Ca2Mn2SbAsH2 (P4mm), 1 + 1 superlattice
functional: SCAN+rVV10
remark: not the ground state; doubtful: the cells may be in different spin or electronic states, so their differences needn't come from the stated change
density of states within about 0.4 eV of the Fermi level: 0.406 states/eV per atom
spin polarisation near the Fermi level: -10.85 %
largest spin moment on one atom: 2.568 μB

Ni₃PtFe₂ (#123)
functional: OFR2
density of states within about 0.4 eV of the Fermi level: 1.000 states/eV per atom
spin polarisation near the Fermi level: -45.19 %
largest spin moment on one atom: 2.763 μB